Calculated properties

| compound | space group | functional | result |
|---|---|---|---|
| Ni₂Pt₂GeSi₃ | Pm | DFT (PBE) | near-Fermi-level density of states (DOS, window half-width ≈ 0.2 eV) 0.344 states/eV per atom |
| AlFeLa₂O₆ | P4/mmm | DFT (PBE) | near-Fermi-level density of states (DOS, window half-width ≈ 0.2 eV) 0.274 states/eV per atom; spin polarization near EF -57.40 % |